Computed values

Q: What does r²SCAN with HSE06's opening give for a-SiO2/largely crystalline HfO2 with a mixed AlO_x–TiO_x layer (50% Al, 50% Ti, dose 3.6×10¹⁴ cations/cm²) (remark: a learned potential made the glass; this method failed its lab check)?
A: The calculated bandgap (slab calculation) is 4.638 eV.

Task: estimate the r²SCAN with HSE06's opening result for amorphous SiO2/largely crystalline HfO2 with a layer of Na-Ti oxide containing 75% Na and 25% Ti (remark: a learned potential made the glass).
Answer: calculated bandgap (slab calculation) 4.389 eV

Task: estimate the r²SCAN with HSE06's opening result for a-SiO2/largely crystalline HfO2 with a mixed BeO_x–MgO_x layer (50% Be, 50% Mg, dose 10.9×10¹⁴ cations/cm²) (remark: a learned potential made the glass; this method failed its lab check).
Answer: calculated bandgap (slab calculation) 4.863 eV

Task: estimate the r²SCAN with HSE06's opening result for amorphous SiO2/largely crystalline HfO2 with an oxide layer of 50% Ta and 50% W, at 3.6×10¹⁴ cations/cm² (remark: a learned potential made the glass; this method failed its lab check).
Answer: calculated bandgap (slab calculation) 4.103 eV

Q: What does r²SCAN with HSE06's opening give for amorphous SiO2/largely crystalline HfO2 with a layer of Ba-Ga oxide containing 50% Ba and 50% Ga (remark: a learned potential made the glass)?
A: The calculated bandgap (slab calculation) is 4.726 eV.

Q: What does r²SCAN with HSE06's opening give for amorphous SiO2/largely crystalline HfO2 with an oxide layer of 50% Ta and 50% Tl (remark: a learned potential made the glass)?
A: The calculated bandgap (slab calculation) is 4.460 eV.

Task: estimate the r²SCAN with HSE06's opening result for amorphous SiO2/largely crystalline HfO2 with a layer of Cs-Mg oxide containing 75% Cs and 25% Mg (remark: a learned potential made the glass).
Answer: calculated bandgap (slab calculation) 4.074 eV

Task: estimate the r²SCAN with HSE06's opening result for a-SiO2/largely crystalline HfO2 with a mixed InO_x–NbO_x layer (50% In, 50% Nb, dose 10.9×10¹⁴ cations/cm²) (remark: a learned potential made the glass; this method failed its lab check).
Answer: calculated bandgap (slab calculation) 4.000 eV

Task: estimate the r²SCAN with HSE06's opening result for amorphous SiO2/largely crystalline HfO2 with a layer of Sn-Nd oxide containing 75% Sn and 25% Nd (remark: a learned potential made the glass; 4f levels left out).
Answer: calculated bandgap (slab calculation) 3.782 eV

Task: estimate the r²SCAN with HSE06's opening result for a-SiO2/largely crystalline HfO2 with a mixed AcO_x–TlO_x layer (50% Ac, 50% Tl, dose 3.6×10¹⁴ cations/cm²) (remark: a learned potential made the glass; this method failed its lab check).
Answer: calculated bandgap (slab calculation) 4.531 eV

Task: estimate the r²SCAN with HSE06's opening result for amorphous SiO2/largely crystalline HfO2 with a layer of Ca-Ga oxide containing 50% Ca and 50% Ga (remark: a learned potential made the glass).
Answer: calculated bandgap (slab calculation) 4.851 eV

Task: estimate the r²SCAN with HSE06's opening result for amorphous SiO2/largely crystalline HfO2 with a layer of Ge-Sr oxide containing 75% Ge and 25% Sr (remark: a learned potential made the glass).
Answer: calculated bandgap (slab calculation) 4.693 eV

Q: What does r²SCAN with HSE06's opening give for amorphous SiO2/largely crystalline HfO2 with a layer of Sm-P oxide containing 75% Sm and 25% P (remark: a learned potential made the glass; 4f levels left out)?
A: The calculated bandgap (slab calculation) is 4.965 eV.

Task: estimate the r²SCAN with HSE06's opening result for amorphous SiO2/largely crystalline HfO2 with a layer of Nb-Te oxide containing 75% Nb and 25% Te (remark: a learned potential made the glass).
Answer: calculated bandgap (slab calculation) 4.095 eV

Q: What does r²SCAN with HSE06's opening give for amorphous SiO2/largely crystalline HfO2 with a layer of In-Li oxide containing 50% In and 50% Li (remark: a learned potential made the glass)?
A: The calculated bandgap (slab calculation) is 4.267 eV.

Task: estimate the r²SCAN with HSE06's opening result for amorphous SiO2/largely crystalline HfO2 with a layer of In-Ta oxide containing 75% In and 25% Ta (remark: a learned potential made the glass).
Answer: calculated bandgap (slab calculation) 4.050 eV

Q: What does r²SCAN with HSE06's opening give for amorphous SiO2/largely crystalline HfO2 with a layer of Sc-Ta oxide containing 75% Sc and 25% Ta (remark: a learned potential made the glass)?
A: The calculated bandgap (slab calculation) is 4.920 eV.

Q: What does r²SCAN with HSE06's opening give for amorphous SiO2/largely crystalline HfO2 with an oxide layer of 50% Ce and 50% Zr (remark: a learned potential made the glass)?
A: The calculated bandgap (slab calculation) is 2.745 eV.

Q: What does r²SCAN with HSE06's opening give for amorphous SiO2/largely crystalline HfO2 with a layer of Sm-V oxide containing 50% Sm and 50% V (remark: a learned potential made the glass; 4f levels left out)?
A: The calculated bandgap (slab calculation) is 3.288 eV.

Q: What does r²SCAN with HSE06's opening give for amorphous SiO2/largely crystalline HfO2 with a layer of Ca-In oxide containing 75% Ca and 25% In (remark: a learned potential made the glass)?
A: The calculated bandgap (slab calculation) is 4.506 eV.

Q: What does r²SCAN with HSE06's opening give for amorphous SiO2/largely crystalline HfO2 with a layer of Ce-V oxide containing 75% Ce and 25% V (remark: a learned potential made the glass)?
A: The calculated bandgap (slab calculation) is 2.656 eV.

Task: estimate the r²SCAN with HSE06's opening result for amorphous SiO2/largely crystalline HfO2 with an oxide layer of 75% Ti and 25% Ho (remark: a learned potential made the glass; 4f levels left out).
Answer: calculated bandgap (slab calculation) 4.268 eV

Q: What does r²SCAN with HSE06's opening give for a-SiO2/largely crystalline HfO2 with a mixed AlO_x–TaO_x layer (50% Al, 50% Ta, dose 10.9×10¹⁴ cations/cm²) (remark: a learned potential made the glass; this method failed its lab check)?
A: The calculated bandgap (slab calculation) is 4.737 eV.

Q: What does r²SCAN with HSE06's opening give for a-SiO2/largely crystalline HfO2 with a mixed AlO_x–DyO_x layer (50% Al, 50% Dy, dose 3.6×10¹⁴ cations/cm²) (remark: a learned potential made the glass; this method failed its lab check; 4f levels left out)?
A: The calculated bandgap (slab calculation) is 4.961 eV.

Q: What does r²SCAN with HSE06's opening give for amorphous SiO2/largely crystalline HfO2 with a layer of Pm-Lu oxide containing 75% Pm and 25% Lu (remark: a learned potential made the glass; 4f levels left out)?
A: The calculated bandgap (slab calculation) is 4.994 eV.

Task: estimate the r²SCAN with HSE06's opening result for amorphous SiO2/largely crystalline HfO2 with a layer of Lu-Ti oxide containing 50% Lu and 50% Ti (remark: a learned potential made the glass).
Answer: calculated bandgap (slab calculation) 4.304 eV

Q: What does r²SCAN with HSE06's opening give for amorphous SiO2/largely crystalline HfO2 with a layer of La-Hg oxide containing 75% La and 25% Hg (remark: a learned potential made the glass)?
A: The calculated bandgap (slab calculation) is 3.532 eV.

Q: What does r²SCAN with HSE06's opening give for amorphous SiO2/largely crystalline HfO2 with a layer of Ta-V oxide containing 50% Ta and 50% V (remark: a learned potential made the glass)?
A: The calculated bandgap (slab calculation) is 3.276 eV.

Task: estimate the r²SCAN with HSE06's opening result for amorphous SiO2/largely crystalline HfO2 with a layer of B oxide at 3.6×10¹⁴ cations/cm² (remark: a learned potential made the glass; this method failed its lab check).
Answer: calculated bandgap (slab calculation) 5.105 eV

Q: What does r²SCAN with HSE06's opening give for amorphous SiO2/largely crystalline HfO2 with a layer of Al-Ga oxide containing 50% Al and 50% Ga (remark: a learned potential made the glass)?
A: The calculated bandgap (slab calculation) is 4.886 eV.

Task: estimate the r²SCAN with HSE06's opening result for amorphous SiO2/largely crystalline HfO2 with a layer of Ge-La oxide containing 50% Ge and 50% La (remark: a learned potential made the glass).
Answer: calculated bandgap (slab calculation) 4.886 eV

Q: What does r²SCAN with HSE06's opening give for amorphous SiO2/largely crystalline HfO2 with a layer of Po-Zr oxide containing 50% Po and 50% Zr (remark: a learned potential made the glass)?
A: The calculated bandgap (slab calculation) is 4.018 eV.